First-principles data

Calculations on ZrTiNbN3 (zirconium titanium niobium nitride) (space group P3m1) (+5.4% shear, axes [11-20] and [0001]) with rev-vdW-DF2 yield a density of states N(E) averaged over approximately EF ± 0.2 eV of 0.398 states/eV per atom.
With SevenNet-0 (machine-learned potential), we obtain for lutetium tantalate (LuTaO4) (space group Cmmm) (remark: without LO-TO splitting) a highest phonon wavenumber at q = 0 (without LO–TO splitting) of 768 cm-1.
With PET-OMat-S (machine-learned potential), we obtain for Mn2Co5Ni (space group P4/mmm) a compression modulus of 115 GPa.
Calculations on WMoSe4 (space group Pmma) (+1% biaxial strain in the (001) plane) with PET-OMAD-S+D3(BJ) (machine-learned potential) yield a ΔE vs. the undeformed cell of 1.798 meV/atom and an average in-plane stress (σxx + σyy)/2 (tensile > 0) of 1.495 GPa.
Calculations on Li3Ag3Cl5Br (space group P3m1) with DFT-LDA yield a harmonic average of the effective mass of holes over crystal directions of 0.829 m0.
Calculations on O3-type sodium chromium disulfide (-3% (0001) biaxial strain, out-of-plane dimension fixed) with DFT (PBEsol) (remark: without LO-TO splitting) yield a highest phonon wavenumber at q = 0 (without LO–TO splitting) of 339 cm-1.
Calculations on ordered InP0.25Sb0.75 (space group Pmm2) with DFT-LDA yield a polycrystalline shear modulus in the Voigt-Reuss-Hill approximation of 24.53 GPa, a Hill-averaged Young's modulus of 63.41 GPa, a Poisson's ratio (Voigt–Reuss–Hill average) of 0.293, a Vickers hardness HV from an empirical formula of 3.704 GPa, a vL (polycrystal) of 3.841 km/s and a shear sound speed (polycrystalline) of 2.080 km/s.
Calculations on HfCrN2 (hafnium chromium nitride) (space group P3m1) with DFT (PBEsol) yield a formation energy from the elements of -0.96 eV/atom.
With PET-OMAD-S (machine-learned potential), we obtain for LaIn2BO6 (space group R32) a V/N of 12.8 A^3/atom.
Calculations on Sn2Si3CGe4 (space group R3m) with DFT (r2SCAN) (remark: doubtful: it includes the strain energy of another functional's geometry) yield a formation energy from the elements of 0.41 eV/atom.
Calculations on 15R-silicon carbide with DFT-LDA yield a calculated bandgap energy of 1.91 eV. In the lab, it shows a band gap of 3.0 eV (15R, indirect).
Calculations on Ge2InScTe5 (space group P-3m1) with rev-vdW-DF2 yield a density of states N(E) averaged over approximately EF ± 0.4 eV of 0.284 states/eV per atom.